With HSE06, we obtain for a thin (10-10)-oriented layer of Sc-Rh-Ni-Sn compound Sc3RhNi2Sn3 (film thickness ~13 Å, plane indexed on the ordered lattice, Ti replacing the outermost Sc atoms) a net magnetic moment μ of 0.14 Bohr magnetons per atom.
Calculations on the H_{i}^{0} defect in Ti-Ni-Au compound TiNi4Au (space group F-43m) (24 atoms per supercell, pure elements as reference) with HSE06 (remark: doubtful: it includes the strain energy of another functional's geometry) yield a defect formation energy of 0.22 eV.
With HSE06, we obtain for the Ir_{Nb} defect in C15 Cr2Nb (1 out of 8) a DOS near EF (about ±0.4 eV) of 0.610 states/eV per atom.
With HSE06, we obtain for the Mn-Pt-Ni compound Mn2Pt3Ni5 (space group P4/mmm) a DOS near EF (about ±0.4 eV) of 0.389 states/eV per atom, a spin polarization P close to the Fermi level of -42.13 % and a maximum spin magnetic moment on a single atom of 3.912 Bohr magnetons.